r2SCAN+U predicts that AcMo(BO$_{3}$)$_{2}$ in R$\bar{3}$ has a mean Bader charge (Ac) of 2.41 e, a mean Bader charge (Mo) of 2.06 e, a mean Bader charge (B) of 2.41 e and a mean Bader charge (O) of -1.55 e. r2SCAN+U predicts that Rb$_{2}$MnF$_{5}$ in P4/mmm has an electrons per atom (filled shells, Rb 4p) of 6.0, a band centre from the valence band top (filled shells, Rb 4p) of -9.15 eV, an electrons per atom (filled shells, Mn 3d) of 4.8, a band centre from the valence band top (filled shells, Mn 3d) of -3.51 eV, an electrons per atom (filled shells, F 2p) of 5.7 and a band centre from the valence band top (filled shells, F 2p) of -3.52 eV. r2SCAN meta-GGA predicts that Ca$_{2}$Mg$_{3}$Cu$_{4}$ in C2/m has a permittivity at 633 nm (ε1) of -17 and a permittivity at 633 nm (ε2) of 10. r2SCAN meta-GGA predicts that YPd$_{2}$Al in R$\bar{3}$m has a field gradient Vzz (Y) of -6.93 ×10²¹ V/m², a field gradient's asymmetry (Y) of 0.00, a field gradient Vzz (Pd) of 8.85 ×10²¹ V/m², a field gradient's asymmetry (Pd) of 0.00, a quadrupole coupling size (Pd) of 141 MHz and a highest NQR line (Pd) of 42.4 MHz.